Crystal & Space group & System & Functional & DOS near E$_{F}$ (about ±0.2 eV) [states/eV per atom] & E(ε) − E(0) [meV per atom] & Direction-averaged in-plane stress σ$_{ip}$ (positive for tension) [GPa] \\
\hline
WV$_{4}$Ti & F-43m, cubic & biaxial ε$_{∥}$ = -1%, (001) plane & HSE & 1.177 & 1.056 & -2.228 \\